Calculated properties

We ran r2SCAN+U on Li3NiO3 (space group Pnnm) and found that its shear modulus is 36.4 GPa and its Young's modulus is 95 GPa. When TiReSi (space group P-62m) is calculated with r²SCAN, the shear modulus is 143 GPa and the Young's modulus is 358 GPa. When Na4Ti5O12 (space group P-3) is calculated with r²SCAN, the shear modulus is 68 GPa and the Young's modulus is 178 GPa. We ran r²SCAN on BaSiO3 (space group P-1) and found that its shear modulus is 25 GPa and its Young's modulus is 66 GPa. When Ac2Ge2Te (space group Cmmm) is calculated with r2SCAN+rVV10, the shear modulus is 20 GPa and the Young's modulus is 54 GPa. We ran r²SCAN on lithium ruthenate (Li2RuO3) (space group P2_1/m) and found that its shear modulus is 84 GPa and its Young's modulus is 208 GPa. When NbV2O6 (space group P1) is calculated with r2SCAN+U, the shear modulus is 73 GPa and the Young's modulus is 187 GPa. We ran r²SCAN on La3AlS6 (space group Cmc2_1) and found that its shear modulus is 25 GPa and its Young's modulus is 65 GPa. We ran r²SCAN on Cu3Mo2O9 (space group Pnma) and found that its shear modulus is 29 GPa and its Young's modulus is 75 GPa. We ran r²SCAN on Mn6Co5Ga (space group P3m1) and found that its shear modulus is 100 GPa and its Young's modulus is 248 GPa. When SrAlSi5O2N7 (space group P1) is calculated with r²SCAN, the shear modulus is 75 GPa and the Young's modulus is 193 GPa. We ran r²SCAN on rubidium telluride (Rb2Te) (space group P6_3/mmc) and found that its shear modulus is 7 GPa and its Young's modulus is 17 GPa. When Ni2PbGe (space group Pbcm) is calculated with r²SCAN, the shear modulus is 44 GPa and the Young's modulus is 117 GPa. We ran r²SCAN on CaNi2Ga3 (space group Cmcm) and found that its shear modulus is 46 GPa and its Young's modulus is 119 GPa. When ScSbTe3 (space group Pnma) is calculated with r2SCAN+D4, the shear modulus is 14 GPa and the Young's modulus is 36 GPa. We ran r²SCAN on Hf3Co4Si4 (space group Immm) and found that its shear modulus is 123 GPa and its Young's modulus is 304 GPa. We ran r²SCAN on TiCu4Al (space group P3m1) and found that its shear modulus is 51 GPa and its Young's modulus is 138 GPa. When BaGe7P12 (space group R-3) is calculated with r²SCAN, the shear modulus is 18 GPa and the Young's modulus is 47 GPa. When InV2O5 (space group Cmcm) is calculated with r2SCAN+U, the shear modulus is 65 GPa and the Young's modulus is 174 GPa. When TiNb2C2 (space group C2/m) is calculated with r²SCAN, the shear modulus is 112 GPa and the Young's modulus is 285 GPa. When Ga3VO7 (space group R3m) is calculated with r²SCAN, the shear modulus is 58 GPa and the Young's modulus is 155 GPa. When K2SrF4 (space group Pbam) is calculated with r²SCAN, the shear modulus is 15 GPa and the Young's modulus is 40 GPa. When YRh3 (space group P63/mmc) is calculated with r²SCAN, the shear modulus is 69 GPa and the Young's modulus is 185 GPa. We ran r2SCAN+rVV10 on Pb3CdSe4 (space group Pm-3m) and found that its shear modulus is 29.3 GPa and its Young's modulus is 75 GPa.